Calculated properties

Within GGA-PBE, KTiOSe (Pmm2) is found to have an E_f of -1.6 eV/atom.